Simulation summary

Compound, Symmetry, Theory, Result
W₂Zr₂C₃, R3m, PET-OMat-S (machine-learned potential), shear modulus (Hill average) 102.3 GPa; Young's modulus (Hill average) 269.0 GPa; elastic constant C11 416.6 GPa; elastic constant C12 130.3 GPa; elastic constant C13 166.2 GPa; elastic constant C33 419.7 GPa
Pt₆SbAs, I4mm, DFT (r2SCAN), calculated band gap 0.00 eV